With WC, we obtain for barium peroxide (BaO2) (Fm-3m) (remark: doubtful: it includes the strain energy of another functional's geometry) an energy relative to the I4/mmm structure of 863.8 meV/atom. Calculations on Cu3Au-type PdCu3 with RPA@r2SCAN yield an energy relative to the I4/mmm structure of -9.79 meV/atom.